Computed values

compound; symmetry; case; method; theoretical band gap [eV]
ordered Mg0.5Hg0.5SnAs1.5P0.5; P1, No. 1; -; WC; 0.00
ordered Mg0.6Zn0.4O; I4/mmm, No. 139; -; GW (G0W0 from PBEsol); 4.07
CsCl-type AlRh; -; -; DFT (LDA); 0.00
NiNbAs; P-62m, No. 189; lattice fixed to that of MoNiAs; hybrid DFT (HSE06); 0.00